DFT results

At the AM05 level, FeB-type HfSi [Pnma] shows a density of states within about 0.4 eV of the Fermi level of 0.282 states/eV per atom. At the WC level, the point defect V_Ti (q = 0) in silver copper titanium sulfide (Ag2CuTiS4) [I-42m, No. 121] (40-site supercell) (remark: doubtful: the average over energy may be far from the value at the Fermi level itself, and can even change the other way) shows a density of states within about 0.4 eV of the Fermi level of 0.586 states/eV per atom. According to PBEsol, V substituting for Mn (next to 4 Fe, 4 Mn and 4 Ni) in Mn3Fe3PtNi [P4mm] (1 in 12) (remark: doubtful) has a density of states within about 0.4 eV of the Fermi level of 1.233 states/eV per atom, a spin polarisation near the Fermi level of -1.36 %, a net spin moment of the cell of 23.16 μB and a largest spin moment on one atom of 2.061 μB. At the HISS level, the point defect Ru_Co (site 6 of 8) in Co-Ni-Cu compound Co4Ni2Cu [P3m1, No. 156] (12.5% Ru doping) shows a density of states within about 0.4 eV of the Fermi level of 0.312 states/eV per atom, a spin polarisation near the Fermi level of -31.18 % and a largest spin moment on one atom of 2.117 μB. At the r2SCAN+D3(BJ) level, the point defect Sb_Se in Hf2TaS4Se2 [P-1, No. 2] (1 out of 8) shows a density of states within about 0.4 eV of the Fermi level of 0.255 states/eV per atom. According to r2SCAN, the Nb-Pt-Cu-Ni compound NbPtCuNi3 [R3m, No. 160] (remark: doubtful: the average over energy may be far from the value at the Fermi level itself, and can even change the other way) has a density of states within about 0.4 eV of the Fermi level of 0.644 states/eV per atom. According to v2-sregTM, the point defect F_i (q = 0) in silver vanadium fluoride (Ag3VF8) [C222, No. 21] (36-site supercell) has a density of states within about 0.4 eV of the Fermi level of 0.412 states/eV per atom. At the HSE06 level, the Mo-Mg-Al compound Mo8MgAl39 [C2, No. 5] shows a density of states within about 0.4 eV of the Fermi level of 0.148 states/eV per atom. According to PBEsol, Sc substituting for Zr (3-fold site) in Zr3AlC2 MAX phase [P63/mmc] (4.17% Sc) has a density of states within about 0.4 eV of the Fermi level of 0.338 states/eV per atom. According to BLYP, the Sr-Pt-Ga-Bi compound Sr2Pt4Ga3Bi [C222, No. 21] has a density of states within about 0.4 eV of the Fermi level of 0.442 states/eV per atom. At the r2SCAN+SOC level, the Nb-V-Mo compound NbVMo6 [P4/mmm, No. 123] shows a density of states within about 0.4 eV of the Fermi level of 0.515 states/eV per atom. According to r2SCAN, the Pt-Au-Ag compound PtAuAg2 [R-3m, No. 166] (remark: doubtful) has a density of states within about 0.4 eV of the Fermi level of 0.363 states/eV per atom. According to rev-vdW-DF2, Ca3AuIn3Ge2 [P31m] has a density of states within about 0.4 eV of the Fermi level of 0.237 states/eV per atom. At the PBEsol level, scandium zirconium nitride (ScZrN2) [P4/mmm, No. 123] (remark: doubtful) shows a density of states within about 0.4 eV of the Fermi level of 0.229 states/eV per atom. According to r2SCAN, the point defect S_N in manganese nitride (Mn3N2) [I4/mmm, No. 139] (1 out of 10) (remark: not the ground state) has a density of states within about 0.4 eV of the Fermi level of 0.573 states/eV per atom, a spin polarisation near the Fermi level of -11.30 %, a net spin moment of the cell of 40.47 μB and a largest spin moment on one atom of 3.269 μB. According to LAK, Ba2SrAl2SnO9 [P-3m1, No. 164] has a density of states within about 0.4 eV of the Fermi level of 0.704 states/eV per atom.